Computed values

compound, space group, theory, remark, net magnetization [μB/atom], experiment
trigonal SrBiAsO6, No. 149, r²SCAN, -, 0.0, -
Be3ZrTe5, P3m1, r²SCAN, -, 0.0, -
tetragonal TiPt3, No. 139, PBE, -, 0.0, -
trigonal Ni2Ga2Si, No. 164, r²SCAN, -, 0.0, -
ZrGa2, P4/nmm, r²SCAN, -, 0.0, -
rhombohedral K2Pd3Ge, No. 166, r²SCAN, -, 0.0, -
CsCl-type FeRh, -, r2SCAN+rVV10, -, 2.2, "saturation moment per atom 1.85 μB (CsCl-type, polycrystal, 52.0 at.% Rh; high-temperature ferromagnetic phase, extrapolated to 0 K, magnetization)"
rhombohedral Li3Mg2Ga3O8, No. 166, r²SCAN, -, 0.0, -
tetragonal Rh4Ge5, No. 116, r²SCAN, -, 0.0, -
cubic Li3Pd, No. 225, r²SCAN, -, 0.0, -
trigonal Th2Pb2C, No. 164, r²SCAN, -, 0.0, -
magnesite (MgCO3), R-3c, r²SCAN, -, 0.0, -
tetragonal Li4Pd3H3, No. 123, r²SCAN, -, 0.0, -
hexagonal TbAuGe, No. 186, r²SCAN, 4f moments left out, 0.0, -
monoclinic AcAlN2, No. 14, r2SCAN+rVV10, -, 0.0, -
rhombohedral BaPb(BO3)2, No. 148, r2SCAN+rVV10, -, 0.0, -